the (112) Fe2MnAl surface (I4/mmm, No. 139) was studied in RPBE, where its E_ads(O) from RPBE equals -0.64 eV, its E_ads(N) from RPBE equals -0.71 eV and its RPBE adsorption energy difference E_ads(N) − E_ads(O) equals -0.069 eV.